According to r2SCAN, NbW2Mo in F-43m has a shear modulus of 121 GPa, a Young's modulus of 315 GPa, a Poisson ratio of 0.31, a density of 14.2 g/cm³, a hydrostatic bulk modulus of 272 GPa and a universal anisotropy index of 0.23.
According to r2SCAN, Sc8CN3S4 in #166 has a shear modulus of 104 GPa, a Young's modulus of 251 GPa, a Poisson ratio of 0.21, a density of 3.87 g/cm³, a hydrostatic bulk modulus of 143 GPa and a universal anisotropy index of 0.06.
At the r2SCAN+U level, Ag2CuNiF6 in P21/c shows a shear modulus of 25.3 GPa, a Young's modulus of 68.9 GPa, a Poisson ratio of 0.36, a density of 6.13 g/cm³, a hydrostatic bulk modulus of 83.8 GPa and a universal anisotropy index of 0.33.
At the r2SCAN+U level, Nb3WP6O24 in #146 shows a shear modulus of 39.2 GPa, a Young's modulus of 97.4 GPa, a Poisson ratio of 0.24, a density of 3.52 g/cm³, a hydrostatic bulk modulus of 60.8 GPa and a universal anisotropy index of 1.5.
At the r2SCAN level, GaRhRuTi in #216 shows a shear modulus of 122 GPa, a Young's modulus of 312 GPa, a Poisson ratio of 0.27, a density of 9.63 g/cm³, a hydrostatic bulk modulus of 230 GPa and a universal anisotropy index of 0.00.
At the r2SCAN level, TlZnSO4Cl in #14 shows a shear modulus of 11.4 GPa, a Young's modulus of 28.8 GPa, a Poisson ratio of 0.26, a density of 4.75 g/cm³, a hydrostatic bulk modulus of 19.3 GPa and a universal anisotropy index of 0.69.
According to r2SCAN, Ca2Pd3Sn in R-3m has a shear modulus of 35.6 GPa, a Young's modulus of 94.5 GPa, a Poisson ratio of 0.33, a density of 7.07 g/cm³, a hydrostatic bulk modulus of 90.6 GPa and a universal anisotropy index of 0.78.
At the r2SCAN level, GaZnScCa in #216 shows a shear modulus of 39.0 GPa, a Young's modulus of 95.9 GPa, a Poisson ratio of 0.23, a density of 4.34 g/cm³, a hydrostatic bulk modulus of 59.3 GPa and a universal anisotropy index of 0.69.
According to r2SCAN+rVV10, C11H23FeN2SSi2 in P-1 has a shear modulus of 5.0 GPa, a Young's modulus of 12.7 GPa, a Poisson ratio of 0.28, a density of 1.41 g/cm³, a hydrostatic bulk modulus of 9.5 GPa and a universal anisotropy index of 2.9.
At the r2SCAN+rVV10 level, Sn4AsTe2S in P2/m shows a shear modulus of 26.3 GPa, a Young's modulus of 68.4 GPa, a Poisson ratio of 0.30, a density of 6.36 g/cm³, a hydrostatic bulk modulus of 56.4 GPa and a universal anisotropy index of 1.8.
According to r2SCAN, IrErGe2 in #71 has a shear modulus of 58.3 GPa, a Young's modulus of 153 GPa, a Poisson ratio of 0.32, a density of 11.3 g/cm³, a hydrostatic bulk modulus of 138 GPa and a universal anisotropy index of 0.66.
At the r2SCAN level, ZnMg2Y in #63 shows a shear modulus of 27.5 GPa, a Young's modulus of 70.4 GPa, a Poisson ratio of 0.28, a density of 3.71 g/cm³, a hydrostatic bulk modulus of 52.7 GPa and a universal anisotropy index of 5.3.